PET-OMat-S (machine-learned potential) run on Mn-Bi compound Mn4Bi3 (C2/m) (remark: without LO-TO splitting) finished: top zone-centre optical mode = 213 cm⁻¹
EAM (force field) run on TaFeNi2 (I4/mmm) (remark: without LO-TO splitting) finished: top zone-centre optical mode = 287 cm⁻¹
optB86b-vdW run on Cu3Mg (Pm-3m) (remark: without LO-TO splitting) finished: top zone-centre optical mode = 304 cm⁻¹
r2SCAN run on Ir-Ni compound Ir3Ni (P4/mmm) (remark: without LO-TO splitting) finished: top zone-centre optical mode = 253 cm⁻¹
optB88-vdW run on RbAuF6 (R-3m) (remark: without LO-TO splitting) finished: top zone-centre optical mode = 584 cm⁻¹
PET-OMAD-S (machine-learned potential) run on Sr3PtAl2InSi2 (Amm2) (remark: without LO-TO splitting) finished: top zone-centre optical mode = 279 cm⁻¹
SevenNet-l3i5 (machine-learned potential) run on Ti-Nb-Co-Al compound Ti2Nb2CoAl7 (Imm2) (remark: without LO-TO splitting) finished: top zone-centre optical mode = 387 cm⁻¹
LDA run on HfSeI2 (R3m) (remark: doubtful: it relaxed to a cell whose proportions differ from the given one's by over 8%; without LO-TO splitting) finished: top zone-centre optical mode = 291 cm⁻¹